Calculated properties

With DFT-HSE06, we obtain for TiSi2S6 (P-31m) a formation energy per atom of -0.67 eV atom⁻¹. With DFT-PBEsol, we obtain for NbV2CN2 (Amm2) a formation energy per atom of -0.92 eV atom⁻¹.